Task: estimate the PBE+D3(BJ) result for a two-dimensional (2D) nanosheet of Bi<sub>2</sub>Sb<sub>2</sub>Se<sub>3</sub>Te<sub>3</sub> (Pm, no. 6) (1 layer thick).
Answer: cleavage energy 0.45 J/m²

Task: estimate the CHGNet 0.3.0+D3(BJ) (machine-learned potential) result for a sheet of MoSSe (Pnma) (1 layer).
Answer: cleavage energy 0.50 J/m²

Task: estimate the rev-vdW-DF2 result for a two-dimensional (2D) nanosheet of hexagonal molybdenum ditelluride (3-layer slab).
Answer: cleavage energy 0.37 J/m²

Task: estimate the DFT (LDA) result for a two-dimensional (2D) nanosheet of GeSb<sub>2</sub>STe<sub>3</sub> (R3m, no. 160) (1 layer thick).
Answer: cleavage energy 0.39 J/m²